Q: What does r2SCAN give for diffusion of interstitial molybdenum in hafnium diboride (P6/mmm) (remark: not checked against measurements)?
A: The true interstitial energy above the ground-state configuration on a host lattice site is 1.12 eV.